KMg2Zn2As3 in R-3m was studied in DFT-r2SCAN, where its D$_{calc}$ equals 3.93 g/cm³ and its cohesive energy per atom equals 2.62 eV/atom. Within DFT-r2SCAN, cubic Sr$_{4}$Ga$_{3}$Al$_{3}$O$_{13}$ in #218 is found to have an optical dielectric constant of 2.70, a min ω$_{opt}$(Γ) of -24 cm⁻¹ and a maximum phonon frequency ω$_{max}$ at Γ (with NAC) of 879 cm⁻¹. Within DFT-r2SCAN, trigonal Pt$_{3}$Ga$_{2}$Al$_{3}$Si in #156 is found to have a mean atomic volume of 16.9 A^3/atom. α-uranic oxide in #164 was studied in r2SCAN+rVV10, where its formation energy equals -3.20 eV/atom. In experiments on UO3 (hexagonal), the formation enthalpy is -291.6 kcal/mol. Within r2SCAN+rVV10, orthorhombic ZnSiTe$_{3}$ in #20 is found to have a theoretical E$_{P}$ at the smallest direct gap of 0.00 eV and a theoretical absorption onset relative to the band gap of 0.77 eV. Within GW (G0W0 from r2SCAN), kyawthuite (bismuth antimonate) (start: r²SCAN) is found to have a theoretical bandgap energy of 4.44 eV. Within optB86b-vdW, trigonal Ge$_{2}$Sb$_{2}$Se$_{5}$ in #164 is found to have a formation energy of -0.26 eV/atom. Heusler Ru$_{2}$VGa was studied in DFT-r2SCAN, where its bulk resistivity at room temperature equals 24.3 micro-ohm cm.